First-principles data

We ran DFT (r2SCAN) on an O atom (bonded to 1 In and 3 Ga; 2.99 Å from the defect) at an O vacancy (charge +2; the missing O was bonded to 1 In, 2 Ga and 1 Zn; nearest metals Ga at 2.2 Å, Ga at 2.2 Å, In at 2.3 Å, Zn at 2.7 Å and In at 3.3 Å) in amorphous InGaZnO4 (remark: not checked against measurements; a learned potential made the glass; without the cell's charged background, about 0.2 eV higher per unit of positive charge; with the core hole its sign may differ) and found that its initial-state O 1s binding-energy shift (relative to its element's mean in the defect-free film) is 0.16 eV and its initial-state O 1s binding-energy shift (relative to the same atom without the defect) is 0.42 eV.